Calculated properties

Ti10ON (P-1) was studied in DFT-r2SCAN, where its longest Ti bond length in the first coordination shell equals 2.089 angstrom. Within DFT-r2SCAN, Al5 Ru3 Ti1 (Imm2, No. 44) is found to have a longest Ti bond length in the first coordination shell of 2.988 angstrom.